Computed values

With MS1, we obtain for hexagonal Ti₄CdSiC₂ (P6̄m2, no. 187) (using the Ti₄InSiC₂ cell parameters) a near-Fermi-level density of states (DOS, window half-width ≈ 0.2 eV) of 0.400 states/eV per atom. With DFT-PBEsol, we obtain for Cr2Ir (Cmcm) (-3% biaxial strain in the (001) plane) (remark: doubtful: the average over energy may be far from the value at the Fermi level itself, and can even change the other way) a near-Fermi-level density of states (DOS, window half-width ≈ 0.2 eV) of 1.145 states/eV per atom. Calculations on Fe5Cd (Cmmm) with BEEF-vdW yield a near-Fermi-level density of states (DOS, window half-width ≈ 0.2 eV) of 0.694 states/eV per atom, a DOS spin polarization near EF of -31.08 % and a maximum site-projected spin moment of 2.511 Bohr magnetons. Calculations on 4H hexagonal metallic silver ([11̄00], [112̄0] shear strain component = +3%) with DFT-PBEsol yield a near-Fermi-level density of states (DOS, window half-width ≈ 0.2 eV) of 0.271 states/eV per atom, an average band velocity magnitude at EF of 13.69 10⁵ m/s, an energy relative to the unstrained structure of 1.249 meV atom⁻¹ and a shear stress of 1.006 GPa. Calculations on NbNi2 (Fd-3m) (-0.8% biaxial strain in the (001) plane) with DFT-r2SCAN yield a near-Fermi-level density of states (DOS, window half-width ≈ 0.2 eV) of 1.643 states/eV per atom, an energy relative to the unstrained structure of 1.656 meV atom⁻¹ and an average in-plane stress (σxx + σyy)/2 (tensile > 0) of -2.518 GPa. With TM, we obtain for tetragonal YCuSi (P4/nmm, no. 129) a near-Fermi-level density of states (DOS, window half-width ≈ 0.2 eV) of 0.379 states/eV per atom. Calculations on orthorhombic VFeIrNi (Pmmm, no. 47) (-1% biaxial strain parallel to (001)) with PBEsol+SOC (remark: doubtful) yield a near-Fermi-level density of states (DOS, window half-width ≈ 0.2 eV) of 0.684 states/eV per atom, a maximum site-projected spin moment of 1.865 Bohr magnetons and a maximum magnitude of the site-projected orbital moment of 0.065 Bohr magnetons. With SCAN+rVV10, we obtain for orthorhombic Mo₂RhPt (Cmmm, no. 65) ([100], [010] shear strain component = +6.75%) a near-Fermi-level density of states (DOS, window half-width ≈ 0.2 eV) of 0.607 states/eV per atom, an average band velocity magnitude at EF of 5.284 10⁵ m/s, an energy relative to the unstrained structure of 43.12 meV atom⁻¹ and a shear stress of 14.12 GPa.